{"compound": "the reaction MoCp(CO)2(NO)* + O* → Mo(cyclo[CCHCHCHCH])(CO)2(NO)* + OH* on Mo(321) precovered with 10.8 O per nm²", "system": "1.67 nm² cell", "method": "r2SCAN+rVV10//rev-vdW-DF2", "remark": "the same calculation in rev-vdW-DF2 missed its lab check on clean surfaces' barriers", "E_TS − E_IS, with the reactants adsorbed separately as the initial state [eV]": 2.96}
{"compound": "surface step RhCl(CO)2* + H* → Rh(CO)2* + HCl* on an Rh(211) slab carrying 11.2 preadsorbed H atoms per nm²", "system": "1.07 nm² cell", "method": "RPBE//rev-vdW-DF2", "remark": "the barrier may be too low, as DFT didn't follow the whole path; DFT didn't follow the whole path", "E_TS − E_IS, with the reactants adsorbed separately as the initial state [eV]": 0.90}